{"formula": "Tm2NiSn6 intermetallic", "sg": "Cmmm", "case": "(110)-oriented surface, terminated by Sn over Ni and, on the other side, terminated by Sn over Tm", "xc": "DFT (r2SCAN)", "surface energy γ̄ (mean of top and bottom surfaces) [J m-2]": 0.88, "mean direction-averaged surface stress (tensile positive) [N/m]": 1.4}
{"formula": "zirconium nickel oxide (Zr3NiO)", "sg": "Cmcm", "case": "(021)-oriented surface, terminated by a half-occupied layer of Zr over O and, on the other side, terminated by a half-occupied layer of Zr over Ni", "xc": "DFT (r2SCAN)", "surface energy γ̄ (mean of top and bottom surfaces) [J m-2]": 2.06, "mean direction-averaged surface stress (tensile positive) [N/m]": 1.9}
{"formula": "lanthanum palladium silicide (LaPd2Si2)", "sg": "I4/mmm", "case": "(001)-oriented surface, terminated by La over Si and, on the other side, terminated by Si over 2 Pd", "xc": "DFT (r2SCAN)", "surface energy γ̄ (mean of top and bottom surfaces) [J m-2]": 1.51, "mean direction-averaged surface stress (tensile positive) [N/m]": 0.6}
{"formula": "Sc4GeS3", "sg": "I4/mmm", "case": "(101)-oriented surface, terminated by ScS over ScS and ScGe and, on the other side, terminated by ScS over ScGe", "xc": "DFT (r2SCAN)", "surface energy γ̄ (mean of top and bottom surfaces) [J m-2]": 1.03, "mean direction-averaged surface stress (tensile positive) [N/m]": 0.9}
{"formula": "CaLaSn intermetallic", "sg": "I4/mmm", "case": "(101)-oriented surface, terminated by Ca over La and, on the other side, terminated by La over Sn", "xc": "DFT (r2SCAN)", "surface energy γ̄ (mean of top and bottom surfaces) [J m-2]": 0.92, "mean direction-averaged surface stress (tensile positive) [N/m]": 0.5}
{"formula": "L12 NbRu3", "sg": "Pm-3m", "case": "(110)-oriented surface, terminated by NbRu over 2 Ru and, on the other side, terminated by 2 Ru over NbRu", "xc": "DFT (r2SCAN)", "surface energy γ̄ (mean of top and bottom surfaces) [J m-2]": 2.71, "mean direction-averaged surface stress (tensile positive) [N/m]": 2.2}
{"formula": "La6Ir2O", "sg": "P21/c", "case": "(001) surface, ending in O over 2 La and, on the other side, ending in 2 La over LaIr", "xc": "DFT (r2SCAN)", "surface energy γ̄ (mean of top and bottom surfaces) [J m-2]": 0.75, "mean direction-averaged surface stress (tensile positive) [N/m]": 0.2}
{"formula": "tantalum gallium carbide (Ta3GaC2)", "sg": "P63/mmc", "case": "(10-11)-oriented surface, terminated by Ga (out of GaC) over Ta, Ta, C (out of GaC), Ta, C, GaC and Ta and, on the other side, terminated by Ta over C, Ga (out of GaC), Ta, Ta, Ta, C (out of GaC) and C", "xc": "DFT (r2SCAN)", "surface energy γ̄ (mean of top and bottom surfaces) [J m-2]": 2.39, "mean direction-averaged surface stress (tensile positive) [N/m]": 3.0}